DFT results

According to r2SCAN, Pt$_2$ZrIn (space group Fm-3m) has a bulk modulus of 174 GPa. According to r2SCAN+rVV10, Ba$_3$SrS$_4$ (space group Cmmm) has a bulk modulus of 48 GPa.